Computed values

Formula  Space group  System  Theory  Remark  Result
CaBaBO<sub>3</sub>F  No. 174  -  HSE  -  theoretical band gap 5.0 eV
CaZrHf2O7  C2  -  GGA-PBEsol  -  lowest optical phonon at the zone centre (negative if imaginary) 43.77 cm⁻¹
AlZnNb<sub>4</sub>C<sub>2</sub>  No. 187  -  GGA-PBEsol  doubtful  resistivity from phonons at 300 K (in the basal plane) 33.02 μΩ cm; resistivity from phonons at 300 K (along c) 112.7 μΩ cm; electron-phonon coupling constant λ 0.752; electrons' mean free path at 300 K 5.072 nm
Sn5S3Se2  C2/m  -  GGA-PBEsol  -  bulk modulus 59 GPa
TlGeSbCl<sub>6</sub>  No. 149  -  GGA-PBEsol  -  elastic constant C13 13.10 GPa; elastic constant C33 15.33 GPa; elastic constant C44 7.39 GPa; Poisson's ratio (Hill average) 0.363; longitudinal speed of sound in a polycrystal 2.545 km/s; transverse speed of sound in a polycrystal 1.181 km/s
Zn<sub>5</sub>S<sub>3</sub>Te<sub>2</sub>  No. 5  ε_[010] = +3%, uniaxial  HSE  -  volume 23 Å³/atom
PbMgCs<sub>2</sub>Se<sub>3</sub>S  No. 8  -  GGA-PBEsol  -  longitudinal speed of sound in a polycrystal 2.633 km/s; transverse speed of sound in a polycrystal 1.459 km/s; elastic Debye temperature 152.9 K
Pb<sub>3</sub>GeS<sub>4</sub>  No. 166  -  r²SCAN  -  volume 25 Å³/atom